DFT results

Formula	Space group	Functional	ΔH_f [eV atom⁻¹]
WCoPtNi	Pmmm	PET-OMat-S (machine-learned potential)	-0.04